ordered Sn0.25Ge0.75 (space group P-3m1) was studied in GFN1-xTB (tight binding), where its volume equals 26 Å³ per atom.
Ag2CuO2 (space group R-3m) was studied in PET-OMat-S (machine-learned potential), where its volume equals 12 Å³ per atom.